Simulation summary

crystal & symmetry & method & remark & ΔEf [eV atom⁻¹] \\
\hline
monoclinic Ca₂TiMn₂O₈ & #12 & r2SCAN & doubtful: it includes the strain energy of another functional's geometry & -2.80 \\
monoclinic Ni₂GeSi & #11 & LDA & doubtful: it includes the strain energy of another functional's geometry & -0.47 \\
InAlGa4N6 & Cm & PBEsol & - & -0.60 \\
monoclinic Pb₄Si₄C₅Ge₃ & #6 & r2SCAN & - & 0.68 \\
trigonal MgCo₆Si₄Ge₂ & #156 & PET-OMat-S (machine-learned potential) & - & -0.37 \\
monoclinic TaNbW₂SSe₇ & #6 & PET-OMat-S (machine-learned potential) & doubtful: it includes the strain energy of another functional's geometry & -0.69 \\
tetragonal TaNbSe₈ & #89 & SevenNet-0 (machine-learned potential) & - & -0.54 \\
orthorhombic Al₃PN₂ & #36 & LDA & doubtful: it includes the strain energy of another functional's geometry & -1.21 \\